Calculated properties

amorphous MoO3 with 4.1 OH per nm² (a model of molybdenum's native oxide) versus amorphous Si3N4 with 4.3 NH2 and 4.3 NH per nm², initial uptake of MoF6 with no inhibitor, precursor at 10 Pa by transition-state theory on r2SCAN+rVV10 (no better than guessing on published processes) (remark: this method missed its lab check on sticking probabilities; first steps on ideal surfaces, not a film's selectivity; one patch of a glass that a learned potential made; the limits are for a further step that takes 1 s or no time; the slab has a lower form; this approach missed its lab check on selectivity; uptake on oxidised Mo is rough) → lower bound on log₁₀(r_Mo,ox/r_Si₃N₄) for oxidized Mo at 250 °C -10.3, lower bound on log₁₀(r_Mo,ox/r_Si₃N₄) for oxidized Mo at 400 °C -8.0, lower bound on log₁₀(r_Mo,ox/r_Si₃N₄) for oxidized Mo at 550 °C -6.3, upper limit of the common logarithm of the ratio of the uptake rate on oxidized molybdenum to that on Si₃N₄ at 250 °C -3.1, upper limit of the common logarithm of the ratio of the uptake rate on oxidized molybdenum to that on Si₃N₄ at 400 °C -2.2, upper limit of the common logarithm of the ratio of the uptake rate on oxidized molybdenum to that on Si₃N₄ at 550 °C -1.4
Al(C₂H₅)₃I* → Al(C₂H₅)₃* + I* step on the Al-terminated γ-TiAl(110) slab by r2SCAN+rVV10//rev-vdW-DF2 (remark: the same calculation in rev-vdW-DF2 missed its lab check; only an estimate, as no saddle converged; the slab's lower magnetic state isn't used; further bonds break past the saddle) → activation barrier relative to the adsorbed reactant 0.41 eV
C11b MoSi2(110) / about 5 Å of melt-quenched TiN / C11b MoSi2(110) junction, min. energy over 3 small samples, stack read from bottom to top, orientation relationship: close-packed rows parallel by DFT-PBEsol (remark: the same calculation in r2SCAN missed its lab check; a learned potential made the glass; the film has reacted with the leads) → lowest unrelaxed work of separation among the cuts 3.29 J/m2, relaxed work of separation at the weakest rigid cut 2.41 J/m2, rigid work of separation (between the lower MoSi2 and the TiN) 3.63 J/m², rigid work of separation (between the TiN and the upper MoSi2) 3.57 J/m²
reaction GaF₂Br(g) + e⁻ → GaFBr⁺(g) + F(g) + 2e⁻ by PBE0-D3(BJ)//ωB97X-D3(BJ) (remark: not checked against measurements) → thermochemical threshold at 0 K 13.41 eV
the gas-phase reaction HMe-amd → CH3NHC(CH3)N + CH3, HMe-amd: N,N'-dimethylacetamidine by optB88-vdW//PBE0-D3(BJ) → reaction enthalpy at 298 K 314.6 kJ/mol
elementary step IrH(PF₃)₄* → IrH(PF₃)₃* + PF₃* on Si-terminated IrSi(011) (b < a < c setting) by rev-vdW-DF2 (remark: this method missed its lab check; no saddle, as the path falls straight to the products) → activation energy along the proposed path, from the adsorbed reactant 0.36 eV, maximum energy along the proposed reaction path, relative to the gas-phase reactant -0.59 eV
an O vacancy in amorphous In-Ga-Zn oxide (In:Ga:Zn = 5:1:3), mean over sites, Fermi level at the conduction band minimum, against ½O2 by HSE06 (relaxed in HSE06) (remark: a learned potential made the glass; not checked against measurements; some of its traps are shallow in r2SCAN, and may ionise in a larger cell) → formation energy in charge state 0 3.40 eV
α-quartz SiO2(10-10) with 7.6 vicinal silanols per nm², etch step (*O)3Si(OH) + HF(g) + HF(g) → (*O)3SiF + HF(g) + H2O(g) (HF replacing OH, with a second HF as the proton's relay), A_cell = 1.31 nm² by HSE06-D3(BJ)//r2SCAN+rVV10 with a CCSD(T) cluster correction (remark: r2SCAN+rVV10 missed its lab check on barriers) → forward barrier from the adsorbed state 1.07 eV, relative TS energy (separated reactants = 0) 0.08 eV, E_a,rev (from adsorbed products) 1.00 eV, overall reaction barrier, taken as the greatest climb from any state to a later one on the energy profile including desorption 1.15 eV
HCHO adsorbed on the Ru (101̄1) facet by detailed balance with unit sticking on RPBE//rev-vdW-DF2 (remark: the same calculation in rev-vdW-DF2 missed its lab check on binding energies) → base-10 logarithm of the desorption rate constant in s⁻¹ at 200 °C 6.6, base-10 logarithm of the desorption rate constant in s⁻¹ at 300 °C 8.5, base-10 logarithm of the desorption rate constant in s⁻¹ at 400 °C 9.8
neutral Al atom interacting with a neutral Tc atom in vacuum, energies in the center-of-mass system, classical scattering by the repulsive branch of the lowest state identified by scalar-relativistic MP2 (remark: not checked against measurements; less sure, as one determinant describes the pair poorly) → elastic momentum-transfer cross section Q_m at 100 eV 3.64 Å², elastic momentum-transfer cross section Q_m at 300 eV 2.18 Å², elastic momentum-transfer cross section Q_m at 1000 eV 1.06 Å², elastic momentum-transfer cross section Q_m at 3000 eV 0.507 Å²
gas-phase reaction InCl2(NEt2) → InHCl2 + EtN=CHMe by transition-state theory on CCSD(T)//PBE0-D3(BJ) (remark: not checked against measurements) → log10 of the first-order rate coefficient at the high-pressure limit, in s⁻¹, at 200 °C -3.6, log10 of the first-order rate coefficient at the high-pressure limit, in s⁻¹, at 300 °C -0.7, log10 of the first-order rate coefficient at the high-pressure limit, in s⁻¹, at 400 °C 1.4
the aqueous equilibrium [Ni(CH2N5)(H2O)5]⁺ + CH2N5⁻ ⇌ [Ni(CH2N5)2(H2O)4] + H2O, ligand, in any protonation state: 5-aminotetrazolate by ωB97M-V/SMD//B3LYP-D4 with 12 explicit outer waters (remark: this method missed its lab check; the method's mean absolute error on like measurements is 1.8 log units) → base-10 logarithm of the binding constant K at 25 °C 2.9, standard-state reaction Gibbs free energy (25 °C) -16.6 kJ/mol
bare TiSi₂(001) in the C54 phase, reaction Hf(OiPr)4 → Hf(OiPr)3* + OiPr* (with further changes of bonds; Hf(OiPr)4 = tetraisopropoxohafnium), in-plane cell area 1.57 nm² by rev-vdW-DF2//r2SCAN+rVV10 (remark: r2SCAN+rVV10 missed its lab check on barriers; a higher saddle may lie on the way; a lower path may exist; other bonds change too; the slab has a lower form) → E_TS − E(separated reactants) -3.13 eV
fluorinated β-phase Ga₂O₃(010) with 11.6 F per square nanometre, reaction Ga* + 3 F* + 2 Hacac(g) → Ga vacancy + GaF(acac)2(g) + 2 HF(g) at a top Ga atom (originally bonded to 3 F and 2 O), 1.37 nm² slab cell by ωB97M-V//r2SCAN+rVV10 (remark: r2SCAN+rVV10 missed its lab check on which materials etch; the surface is metastable, as it has a lower form) → net reaction energy per atom removed 3.72 eV
restructured a-Si₃N₄ with NH₂ and NH groups after substituting F for 1.7 NH₂ groups per nm², 1.16 nm² slab cell by rev-vdW-DF2//r2SCAN+rVV10 (remark: one patch of a glass that a learned potential made) → change in the vacuum level from the unmodified surface, with potentials aligned deep in the slab 0.40 eV
gaseous Cu(acac)(NCMe), name: (acetonitrile)(acetylacetonato)copper by B2GP-PLYP-D3(BJ)//ωB97X-D3(BJ) (remark: not checked against measurements; the double hybrid and the other functionals disagree) → first vertical ionization energy 7.80 eV, adiabatic ionisation energy 7.24 eV